Simulation summary

Crystal; Space group; System; Theory; Remark; Result
A15 Cr3Si; -; +3% (001) biaxial strain, out-of-plane dimension fixed; MACE-MPA-0 (machine-learned potential); -; "energy relative to the unstrained structure 33.38 meV/atom; mean in-plane stress σ_∥ (positive = tensile) 14.50 GPa"
MgHf2Ni9; P4/mmm; ε_biax = +1.6% in the (001) plane; GGA-PBEsol; doubtful; energy relative to the unstrained structure 4.677 meV/atom
ZnGa2Se4; Fd-3m; under uniaxial strain of -1.5% in the [110] direction; N12; -; "energy relative to the unstrained structure 1.324 meV/atom; σ_uniaxial (tensile > 0) -1.189 GPa"
Li2CdSiTe4; I-42m; -0.75% uniaxial strain along [001]; PET-OMat-S (machine-learned potential); -; "energy relative to the unstrained structure 0.146 meV/atom; σ_uniaxial (tensile > 0) -0.203 GPa"
BaSrZr2O6; Amm2; ε_biax = +1% in the (100) plane; GGA-PBEsol; -; "energy relative to the unstrained structure 2.674 meV/atom; mean in-plane stress σ_∥ (positive = tensile) 3.160 GPa"
FePt2Zn; P4/mmm; ε_biax = +2.4% in the (001) plane; MACE-MPA-0 (machine-learned potential); -; "energy relative to the unstrained structure 11.18 meV/atom; mean in-plane stress σ_∥ (positive = tensile) 4.863 GPa"
stannite Cu2CdSnTe4; -; uniaxially strained by +3% along [110], zero transverse strain; GGA-PBEsol; -; "energy relative to the unstrained structure 6.230 meV/atom; σ_uniaxial (tensile > 0) 2.321 GPa"
PbFI; -; 2D sheet, ΔL/L_0 = +2% along the in-plane direction orthogonal to a shortest lattice vector, other dimensions clamped; DFT-LDA; -; "energy relative to the unstrained structure 1.748 meV/atom; in-plane uniaxial stress (+ tensile, − compressive) 0.968 N/m"